DFT results

orthorhombic ordered W0.75Mo0.25Se2 [Imm2], under uniaxial strain of -3% in the [001] direction
functional: rVV10
remark: doubtful
electron band mass: 0.54 m_e

SiGe [Pmma]
functional: hybrid DFT (HSE06)
computed band gap Eg: 0.93 eV
expt.: Si0.5Ge0.5 (alloy, amorphous): optical gap 1.45 eV (film, hydrogenated a-Si,Ge:H, about 50 at.% Ge, glow discharge, Tauc plot)

LiNbO3-type ZnGeO3 [R3c], +1% biaxial strain in the (10-10) plane
functional: DFT-PBE
c lattice constant: 13.41 Å
volumetric mass density: 6.136 g cm⁻³
mean NN distance: 1.927 Å
distance from oxygen to the closest atom in its first coordination shell: 1.903 Å
longest center-to-vertex distance in the O coordination polyhedron: 2.022 Å
(10-10) out-of-plane strain: -0.690 %

cubic LiZnN (lithium zinc nitride) [P-43m]
functional: DFT-PBEsol
direction-averaged hole mass mh (harmonic mean): 0.345 m_e

AlB4N4P [R3m]
functional: GFN1-xTB (tight binding)
DOS near EF (about ±0.2 eV): 0.046 states/eV per atom

YHfFe4 [F-43m], spins alternating (001) planes
functional: DFT-PBEsol
cell volume per atom: 13.8 Å^3/atom

monoclinic VSnSe4 [P2/m]
functional: DFT (LDA)
DOS near EF (about ±0.4 eV): 0.579 states/eV per atom
largest single-site spin moment (m_max): 0.585 μ_B

tetragonal ordered Hf0.5Zr0.5O2 [P-4m2], under uniaxial strain of +2.4% in the [001] direction, other dimensions fixed
functional: GW (G₀W₀@LDA)
computed band gap Eg: 6.17 eV

Mg2PbAsBr3 [P4/mmm], on the lattice of Mg2PbPBr3
functional: DFT-PBE
DOS near EF (about ±0.2 eV): 0.135 states/eV per atom

FeZnPBr [R3m]
functional: rev-vdW-DF2
remark: not the ground state
volumetric mass density: 5.500 g cm⁻³
mean NN distance: 2.483 Å
length of lattice vector a: 3.548 Å
c lattice constant: 19.28 Å
mean Fe-site bond distance (CN = 9): 2.788 Å

tetragonal Hg3S2Te [I-4m2]
functional: WC
G_VRH: 14.10 GPa
polycrystalline Young's modulus (Hill): 39.12 GPa
C11: 85.17 GPa
C33: 63.96 GPa
C44: 20.81 GPa
speed of sound (shear waves, polycrystal): 1.355 km/s

tetragonal Sc2CoNiO6 [P4mm]
functional: DFT-PBEsol
DOS near EF (about ±0.2 eV): 0.354 states/eV per atom
electron spin polarization in an energy window around EF: -43.76 %
largest single-site spin moment (m_max): 0.528 μ_B

rhombohedral ordered Ga0.4In0.2Al0.4N [R3m]
functional: DFT-PBEsol
volumetric mass density: 6.561 g cm⁻³
mean NN distance: 2.099 Å
length of lattice vector a: 2.995 Å
c lattice constant: 36.98 Å
mean Ga-site bond distance (CN = 6): 2.112 Å

trigonal SnPtS3Se [P3m1]
functional: PBE+D3(BJ)
computed band gap Eg: 0.56 eV

orthorhombic Mo7CrN8 [Pmm2]
functional: MACE-MPA-0 (machine-learned potential)
minimum optical phonon frequency ω_min at the Γ point (imaginary modes negative): 103.4 1/cm

monoclinic CdHg5Te6 [C2], under biaxial strain of +3% in the (001) plane, other dimensions fixed
functional: DFT-PBE
electron band mass: 0.37 m_e